Simulation summary

compound, space group, functional, result
tetragonal LiBeSnPN4, "I-4, No. 82", r2SCAN, shear modulus 100 GPa; Young's modulus 249 GPa
hexagonal cobalt telluride (Co10Te3), "P6_3/mmc, No. 194", r2SCAN, shear modulus 24 GPa; Young's modulus 65 GPa
Ga2BAs3, P42/mnm, r2SCAN, shear modulus 50 GPa; Young's modulus 124 GPa
monoclinic Co35BO35N, "Pm, No. 6", r2SCAN+U, shear modulus 37 GPa; Young's modulus 104 GPa
Pb2HfO6, P21/c, r2SCAN+rVV10, shear modulus 56 GPa; Young's modulus 146 GPa
orthorhombic CaPdPb2 intermetallic, "Cmcm, No. 63", r2SCAN, shear modulus 17 GPa; Young's modulus 46 GPa
Sr4O3, Pm-3m, r2SCAN+rVV10, shear modulus 46 GPa; Young's modulus 113 GPa
cubic LuPd7 intermetallic, "Fm-3m, No. 225", r2SCAN, shear modulus 51 GPa; Young's modulus 139 GPa
Dy2Hf2O7, Fd-3m, r2SCAN, shear modulus 105 GPa; Young's modulus 265 GPa
orthorhombic ZrNbCoNiSi2, "Pmn2_1, No. 31", r2SCAN, shear modulus 122 GPa; Young's modulus 305 GPa
trigonal hafnium tantalum tin carbide (Hf6Ta3Sn4C6), "P-3m1, No. 164", r2SCAN, shear modulus 96 GPa
cubic Zr3ON3, "I-43m, No. 217", r2SCAN, shear modulus 92 GPa; Young's modulus 229 GPa
orthorhombic protactinium vanadium oxide (PaVO5), "Pbcm, No. 57", PBEsol, shear modulus 65 GPa; Young's modulus 172 GPa
orthorhombic cesium tin fluoride (Cs2SnF4), "Pnma, No. 62", r2SCAN, shear modulus 11 GPa; Young's modulus 29 GPa
monoclinic Li25Zr12CN23, "Cm, No. 8", r2SCAN, shear modulus 121 GPa; Young's modulus 282 GPa
PbHfTi2O8, C2/c, r2SCAN+rVV10, shear modulus 68 GPa; Young's modulus 179 GPa
zircon-type LuVO4, "I4_1/amd, No. 141", r2SCAN, shear modulus 58 GPa; Young's modulus 155 GPa
orthorhombic HfGeSi, "Cmcm, No. 63", PBEsol, shear modulus 88 GPa; Young's modulus 215 GPa
trigonal barium gallium tantalum oxide (Ba2GaTaO6), "P-3m1, No. 164", r2SCAN, shear modulus 79 GPa; Young's modulus 202 GPa
rhombohedral lithium palladium fluoride (LiPdF6), "R-3, No. 148", r2SCAN+rVV10, shear modulus 24 GPa; Young's modulus 58 GPa
monoclinic iridium gallium germanide (Ir4GaGe3), "Pm, No. 6", PBEsol, shear modulus 59 GPa; Young's modulus 159 GPa
Ac2Si2S7, P-1, r2SCAN, shear modulus 23 GPa; Young's modulus 59 GPa
trigonal barium calcium oxide (Ba2CaO3), "P-3m1, No. 164", r2SCAN, shear modulus 42 GPa; Young's modulus 108 GPa
trigonal barium magnesium antimonide (BaMg2Sb2), "P-3m1, No. 164", r2SCAN+rVV10, shear modulus 28 GPa; Young's modulus 68 GPa